{"formula": "zero-bias junction of FE Hf0.5Zr0.5O2(001) (Pca2_1) with Ti-terminated TiN(111) on both sides", "case": "8 cation planes thick, ordered alloy, rock-salt TiN strained to fit the film, abrupt single-domain model, polarization counted from cubic fluorite, with 1/2 O removed and 1/2 N added for each outermost cation at its top interface, polarized away from the top interface", "xc": "PBEsol on r2SCAN+rVV10 geometries", "remark": "the same calculation in HSE06 missed its lab check; the film became distorted at an interface", "n-type SBH (polarization away from the interface) [eV]": 0.96, "φ_Bn at the interface where P points from the film into the electrode [eV]": 0.33, "φ_Bp at the interface where P points from the electrode into the film [eV]": 3.04, "φ_Bp at the interface where P points from the film into the electrode [eV]": 3.67}
{"formula": "MFM capacitor at V = 0 (film: Pca21 ZrO2 (001), both electrodes: Mo (110))", "case": "body-centred cubic Mo strained onto a film of 10 cation planes, atomically abrupt contacts, single-domain state, zero of polarisation at cubic fluorite", "xc": "PBEsol on r2SCAN+rVV10 geometries", "remark": "the same calculation in HSE06 missed its lab check", "n-type SBH (polarization away from the interface) [eV]": 1.20, "φ_Bn at the interface where P points from the film into the electrode [eV]": 1.17, "φ_Bp at the interface where P points from the electrode into the film [eV]": 2.64, "φ_Bp at the interface where P points from the film into the electrode [eV]": 2.67}